First-principles data

We ran PBEsol on HSE06 geometries on Li on Ga's site next to interstitial Li in beta-Ga2O3 (space group C2/m) (charge 0, spin 1/2, on the Ga site with 4 O at a mean 1.84 Å, about C1 symmetry, nucleus: Ga with 4 O at 1.82 to 1.87 Å, 3.26 Å from the atom with the most spin) (remark: a lower, rearranged state exists; the isotropic part lacks core polarization) and found that its ⁶⁹Ga isotropic hyperfine coupling is -22.2 MHz and its anisotropic part (A∥ − a_iso)/2 of the ⁶⁹Ga hyperfine interaction is 0.67 MHz. We ran RPBE on rescaled PBEsol geometries on the close-packed A-step edge (square microfacet) on the (111) face of Pt (space group Fm-3m) (vicinal model: unreconstructed (112), single-height steps, terrace width = 6.4 Å) (remark: the same calculation in r2SCAN+rVV10 missed its lab check) and found that its step energy per repeat unit along the edge is 287 meV and its formation energy per unit length of step edge is 101.8 meV/Å. We ran r²SCAN molecular dynamics on one impact of a neutral 35 eV Ar atom on rearranged form of amorphous Si3N4 with F and NH (incident along the normal, aimed at a point 0.1 Å from the highest Si atom, on a line that passes 0.69 Å from F 0.6 Å above the top and 0.10 Å from Si 0.8 Å below the top, slab at 0 K, depths below the host's highest atom, negative above it) (remark: the total energy wasn't well conserved; one trajectory, not a mean; a learned potential made the glass) and found that its total kinetic energy of the slab atoms after 33.1 fs is 15.28 eV, its total kinetic energy of the slab atoms after 48.8 fs is 16.72 eV, its total kinetic energy of the slab atoms after 84.1 fs is 10.72 eV, its total kinetic energy of the slab atoms after 99.6 fs is 10.48 eV, its total kinetic energy of the slab atoms after 115.3 fs is 12.10 eV and its total kinetic energy of the slab atoms after 145.9 fs is 10.17 eV. When an intermediate of the gas-phase ligand exchange Ni(EtCp)2 + AlCl3 → Ni(EtCp)Cl + Al(EtCp)Cl2 (spin multiplicity 3, containing both old and new bonds) is calculated with ωB97M-V//ωB97X-D3(BJ) (remark: not checked against measurements), the enthalpy at 298 K with respect to the infinitely separated reactants is -67.2 kJ mol⁻¹. When the etch step (*Si)SiF3 + Br(g) → *Si• + SiBrF3(g) (Br• breaking the last Si-Si back bond; once the site has reacted with 2 F2) on mono-F-terminated Si(100)-(2×1) (one F bonded to each dimer atom) (A = 1.18 nm² per surface cell) is calculated with r²SCAN+rVV10 (remark: this method missed its lab check on barriers; a barrierless path may exist; semilocal DFT tends to lower or remove radicals' barriers; without the halogen atom's spin-orbit coupling), the TS energy relative to separated reactants is 0.13 eV. When an O atom (bonded to 1 In and 3 Zn at 1.95 to 2.28 Å) (the lower in coupling of 2 such) in amorphous In-Zn-O with In:Zn = 1:3 (pristine, quenched model 5) is calculated with r2SCAN meta-GGA (remark: such values missed their lab check; a learned potential made the glass), the electric quadrupole coupling constant C_Q of the O-17 nucleus is 2.81 MHz and the η (EFG) is 0.83. We ran LAK on r²SCAN geometries on an O atom (bonded to 4 In; 2.69 Å from the defect) at an O vacancy holding one H (charge -1; as H on metal; the missing O was bonded to 3 In and 1 Ga; nearest metals In at 1.8 Å, Ga at 1.9 Å, In at 2.4 Å, In at 2.8 Å and In at 3.4 Å) in a-InGaZnO (In:Ga:Zn = 10:1:1) (remark: such values missed their lab check; a learned potential made the glass; it may ionize in a larger cell; metals trap two of the electrons, and in HSE06 such forms are almost never as stable as charge +1; the sign means little, as η is near 1) and found that its electric quadrupole coupling constant C_Q of the O-17 nucleus is -2.08 MHz. When interstitial O near the a-Al2O3/a-InGaZnO4 interface (depth 2.3 Å in a-Al2O3 from interface 1, q = +1: 1 Al, 1 In and 1 O neighbours, q = -2: 2 Al and 1 In neighbours) is calculated with r2SCAN meta-GGA (remark: one site in one model; includes a wider rearrangement of the stack; the defect moves or rebonds away from this site; not converged with the cell's size; its depth differs with its charge; the same calculation in HSE06 missed its lab check), the defect effective U parameter centered on charge state -1 is 0.10 eV. When a Mg–S defect pair (Mg(Si)–S(C)) in 4H-SiC (space group P63mc) (4H polytype, charge +1, spin 1/2, on the quasi-cubic site of C and the quasi-cubic site of Si, about C1 symmetry, nucleus: Si with 4 C at 1.85 to 1.90 Å, 1.85 Å from the atom with the most spin) is calculated with PBEsol on HSE06 geometries, the net unpaired spin inside the atomic Voronoi polyhedron is 0.005 electrons. We ran r2SCAN meta-GGA on O substituting for N at the Σ5 (310)[001] symmetric tilt grain boundary in rock-salt TiN (substituting for N 3.3 Å from the boundary plane, one solute atom per 0.57 nm²) (remark: not checked against measurements) and found that its solute segregation energy, referenced to a substitutional site in bulk TiN (negative values favour segregation) is -0.42 eV. We ran HSE06 ΔSCF on r²SCAN+rVV10 geometries on an O atom (in C5H14OSbSiTe; bonded to C and Sb; accepting an H bond from O) of the adsorbed product of the step O-Sb(OEt)2* + Te(SiMe3)2 → O-Sb(OEt)(Te(SiMe3))* + SiMe3(OEt) (earlier: Sb(OEt)3 binds at O-H and loses OEt as EtOH) on OH-terminated α-cristobalite SiO2(101) bearing 4.9 single Si–OH groups per square nanometer (surface coverage 0.61 nm⁻²) (remark: not checked against measurements; the product may have lower forms; less sure, as electrons probably drifted into a level that the hole pulls down) and found that its core-level O 1s binding-energy shift (relative to O bonded to C and Sb in gaseous Sb(OEt)3) is 0.18 eV. When an O atom (bonded to 2 In and 1 Ga; to 3 In and 1 Ga without the defect; 3.09 Å from the defect) at an O vacancy (charge +2; the missing O was bonded to 1 In and 2 Ga; nearest metals Ga at 1.8 Å, Ga at 2.3 Å, In at 2.5 Å, In at 3.1 Å and In at 3.4 Å) in amorphous In-Ga-O with In:Ga = 1:1 is calculated with r2SCAN meta-GGA (remark: not checked against measurements; a learned potential made the glass; without the cell's charged background, about 0.2 eV higher per unit of positive charge; with the core hole its sign may differ), the initial-state oxygen 1s core-electron binding energy minus its mean value in the film without defects is 0.05 eV and the initial-state chemical shift of the O 1s XPS binding energy from the same atom's defect-free value is -0.40 eV. When a surface Y atom (bonded to 5 O, and to Cl of the adsorbate; 0.9 Å below the adsorbate-free surface's top heavy atom; one of 3 alike) beside reacted HCl (split into Cl (on Y) and H (on O)) on pristine bixbyite-type Y2O3(111) (surface coverage 0.52 nm⁻²) is calculated with PBEsol ΔSCF on r²SCAN+rVV10 geometries (remark: its lab check passed, but had no case like this; other products may be lower; less sure for a transition metal in a compound), the ΔEB(Y 3d5/2) relative to the substrate line is 0.30 eV. We ran r2SCAN meta-GGA on a Zr–Cu defect pair (Zr(Hf)–Cu(i)) in m-HfO2 (charge +3, atom: O with 1 Cu at 1.83 Å, 2 Hf at 2.18 to 2.20 Å and 1 Zr at 2.32 Å, 1.8 Å from the defect) and found that its ground-state Bader charge of O is -1.17 e and its defect-induced change in the Bader charge on oxygen is 0.13 e. We ran r2SCAN meta-GGA on hydrogen interstitial defect in a-In-Si-O, In/Si = 14/1 (152-atom cell, configuration 2) (remark: a learned potential made the glass; not checked against measurements; the RPA puts such levels lower in energy; the trap may ionise in a larger cell) and found that its (+1/-1) charge transition level below the conduction band minimum, between the most stable site of each charge state is -0.97 eV. When a Ge vacancy near the interface of HfO2/SiO2 on Si0.5Ge0.5(001) strained to Si (1.7 Å into the Si0.5Ge0.5 from interface 1, the upper (001) face of Si0.5Ge0.5 against SiO2, at a site bonded to 4 Si) is calculated with HSE06 hybrid DFT (remark: one site in one model), the spin-only total magnetic moment of the supercell, charge state -1 is 1 μ_B, the shortest Si–Si internuclear distance across the vacancy with defect charge q = -1 is 3.15 Å and the maximum Hirshfeld spin moment on a single atom (Si), charge state -1 is 0.24 μ_B. We ran r²SCAN ΔSCF on r²SCAN+rVV10 geometries on a surface Ti atom (bonded to 8 Si, and to F of the adsorbate; 0.2 Å above the adsorbate-free surface's top heavy atom; one of 2 alike) beside reacted SF4 (split into S (on Si and Ti), 3 × F (on Ti) and F (on Si and Ti)) on clean (001)-oriented C54 TiSi2 surface (surface coverage 0.64 nm⁻²) (remark: its lab check passed, but had no case like this; the thin slab distorts; the surface is metastable, as it has a lower form; other products may be lower) and found that its ΔEB(Ti 2p3/2) relative to the substrate line is 1.13 eV, its Ti 2p3/2 CLS in the initial-state approximation, relative to the substrate peak is 1.26 eV and its final-state relaxation term in BE(Ti 2p3/2) − BE(substrate Ti 2p3/2) is -0.13 eV. We ran r²SCAN-D4/SMD//B3LYP-D4 on the aqueous cleavage of the Al-P bond of AlCl2(H2O)-PH2 (a cluster model of AlP) by HBr (3 further explicit waters, etchant at 1 mol/L, its parts already together, a path on which the metal first binds the new group) (remark: this method missed its lab check; the metal has fewer neighbors than in many solids, so may react far more easily than its film; the metal may hold too few waters; ωB97M-V's barriers on metals are below measured ones) and found that its ΔG‡(25 °C, largest rise from reactants or any earlier minimum) is 46.7 kJ mol⁻¹ and its log10 of the Eyring rate constant per bond (s⁻¹) at 25 °C and 1 M preassociated etchant is 4.6. When the aqueous oxidation of the Si-C bond of Si(OSiH3)2(OH)-CH3 (a cluster model of a low-k organosilicate) by peracetic acid (with 3 extra water molecules treated explicitly, 1 mol L⁻¹ etchant, oxidation via a multistep mechanism) is calculated with ωB97M-V/SMD//B3LYP-D4 (remark: this method missed its lab check; probably too high, as this functional overestimates saddles with a long O-O bond), the electronic energy of the second transition state relative to the separated reactants (C-O forms, Si-C breaks, O-O breaks and 3 H transfers) is 97.9 kJ/mol. We ran r²SCAN with HSE06 band edges on a Mn dopant on a Mg site (Mn(Mg)) in ordered Mg0.125Zn0.875Se (space group F-43m) (ordered alloy, under the most favorable growth conditions for the defect, Δμ_Mn = -1.87 eV and Δμ_Mg = -2.8 eV relative to the elemental phases) (remark: the defect may not keep this charge in a larger cell; not checked against measurements) and found that its E_form at the VBM (q = +2) is 0.34 eV and its E_form at the VBM (q = +1) is 0.03 eV. We ran r2SCAN meta-GGA on a single quintuple layer of AlGaSe3 in the α-In2Se3 type with Se-Al-Se-Ga-Se atomic sheets from the bottom (ref. polar phase with the 4-coordinated metal on the bottom, reversed-polarization state, fully relaxed lattice) (remark: not checked against measurements) and found that its total energy referenced to the polar state is -335.36 meV per 5-atom cell. When Si on Al's site in Ga3AlP4 (space group P-43m) (an ordered alloy, with the pure elements as reservoirs) is calculated with HSE06 hybrid DFT (remark: not checked against measurements), the energy of defect formation with the Fermi level at the gap centre is 1.22 eV, the stable charge state q at midgap EF is 1 e and the E_form at the VBM (q = +1) is 0.07 eV. We ran r²SCAN on PBEsol geometries on anti-site disordering in Cu2Al3 (space group P-3m1) (degree of long-range order η = 0.75, 1 for perfect order, 0 for a random alloy) (remark: a cell changed shape, which a film might not allow) and found that its DOS at EF is 0.26 states/(eV atom) and its per-atom energy increase over the pristine crystal is 0.077 eV atom⁻¹. We ran RPBE on an ordered substitutional alloy with P occupying 1/16 of the Ge sites in Ge (space group Fd-3m) (F-43m Ge15P cell, zero net charge, (111)[11-2] shear deformation with all other strains free to relax) and found that its Cauchy shear stress τ under 1.4% shear deformation is 0.37 GPa, its Cauchy shear stress τ under 3.5% shear deformation is 0.90 GPa, its Cauchy shear stress τ under 7% shear deformation is 1.66 GPa, its Cauchy shear stress τ under 10.5% shear deformation is 2.40 GPa, its Cauchy shear stress τ under 14% shear deformation is 3.04 GPa and its Cauchy shear stress τ under 17.5% shear deformation is 3.56 GPa.